DFT results

SiC7 (P-43m), +1.6% (001) biaxial strain | PET-OMat-S (machine-learned potential) | volume per atom 7.1 Å^3/atom